Simulation summary

PET-MAD-S 1.6 (machine-learned potential) gives orthorhombic MgZr<sub>3</sub> in Cmcm (remark: without LO-TO splitting) an ω<sub>max</sub>(Γ) of 252 cm^-1.
GGA-PBEsol gives monoclinic TaPt<sub>5</sub> in C2/m (remark: without LO-TO splitting) an ω<sub>max</sub>(Γ) of 180 cm^-1.
SevenNet-l3i5 (machine-learned potential) gives B11 TiCu (-3% (110) biaxial strain) (remark: without LO-TO splitting) an ω<sub>max</sub>(Γ) of 292 cm^-1.
r²SCAN gives monoclinic SrTa<sub>2</sub>S<sub>5</sub>O in Cm (-1% [001] uniaxial strain) (remark: without LO-TO splitting) an ω<sub>max</sub>(Γ) of 554 cm^-1.
r²SCAN predicts that AcSCl in F-43m (+1% biaxial strain in the (111) plane, other dimensions held) (remark: without LO-TO splitting) has an ω<sub>max</sub>(Γ) of 215 cm^-1.
r²SCAN gives trigonal indium(I) selenide in P-3m1 (remark: without LO-TO splitting) an ω<sub>max</sub>(Γ) of 124 cm^-1.
GGA-PBEsol predicts that Ba2Ag2SeTeF2 in P4mm (-1.5% biaxial strain in the (100) plane) (remark: without LO-TO splitting) has an ω<sub>max</sub>(Γ) of 256 cm^-1.
GGA-PBEsol gives orthorhombic Cs<sub>3</sub>RbBr<sub>4</sub> in Cmmm (+3% axial strain along [001] at fixed cross-section) (remark: without LO-TO splitting) an ω<sub>max</sub>(Γ) of 84 cm^-1.
GGA-PBEsol predicts that trigonal ScTlSnBr<sub>6</sub> in P312 (+1.5% axial strain along [1-100] at fixed cross-section) (remark: without LO-TO splitting) has an ω<sub>max</sub>(Γ) of 225 cm^-1.
HISS predicts that β-WB in Cmcm (+1.2% uniaxial strain along [010]) (remark: without LO-TO splitting) has an ω<sub>max</sub>(Γ) of 697 cm^-1.
LDA predicts that LiAlS2 in P-4m2 (remark: without LO-TO splitting) has an ω<sub>max</sub>(Γ) of 501 cm^-1.
GGA-PBEsol gives tetragonal TiMoCu in P4/nmm (remark: without LO-TO splitting) an ω<sub>max</sub>(Γ) of 290 cm^-1.
r2SCAN+D3(BJ) gives Ga8TeSe7 in P3m1 (-0.75% uniaxial strain along [11-20]) (remark: without LO-TO splitting) an ω<sub>max</sub>(Γ) of 308 cm^-1.
GGA-PBEsol gives hexagonal Sc<sub>2</sub>SbP in P6<sub>3</sub>/mmc (remark: without LO-TO splitting) an ω<sub>max</sub>(Γ) of 316 cm^-1.
r²SCAN gives monoclinic GaAl<sub>4</sub>BAs<sub>6</sub> in Cm (at the lattice parameters of GaAl<sub>4</sub>BP<sub>6</sub>) (remark: without LO-TO splitting) an ω<sub>max</sub>(Γ) of 661 cm^-1.
GGA-PBEsol predicts that trigonal MgHfN<sub>2</sub> in P3m1 (remark: without LO-TO splitting) has an ω<sub>max</sub>(Γ) of 677 cm^-1.
MEAM (force field) predicts that orthorhombic Mn<sub>2</sub>Fe<sub>3</sub> in Fmmm (at 6 gigapascals) (remark: without LO-TO splitting) has an ω<sub>max</sub>(Γ) of 284 cm^-1.
EAM (force field) predicts that cubic TiPtCu<sub>4</sub> in F-43m (remark: without LO-TO splitting) has an ω<sub>max</sub>(Γ) of 408 cm^-1.
r²SCAN gives monoclinic AgPbBr<sub>3</sub> in Pm (+2.4% biaxial (001) strain at constant perpendicular cell length) (remark: without LO-TO splitting) an ω<sub>max</sub>(Γ) of 145 cm^-1.
GGA-PBEsol gives monoclinic Mo<sub>3</sub>Cu in P2/m (at the lattice parameters of Mo<sub>3</sub>Ag) (remark: without LO-TO splitting) an ω<sub>max</sub>(Γ) of 202 cm^-1.
PET-MAD-S 1.6+D3(BJ) (machine-learned potential) predicts that orthorhombic Ga<sub>2</sub>SSe<sub>2</sub> in Imm2 (remark: without LO-TO splitting) has an ω<sub>max</sub>(Γ) of 384 cm^-1.
PET-OMAD-S (machine-learned potential) predicts that monoclinic Au<sub>4</sub>SnSb in C2/m (remark: without LO-TO splitting) has an ω<sub>max</sub>(Γ) of 127 cm^-1.
GGA-PBEsol gives hexagonal Nb<sub>2</sub>P<sub>3</sub> in P-6m2 (remark: without LO-TO splitting) an ω<sub>max</sub>(Γ) of 534 cm^-1.
r²SCAN predicts that Rb2O in P42/mnm (remark: without LO-TO splitting) has an ω<sub>max</sub>(Γ) of 256 cm^-1.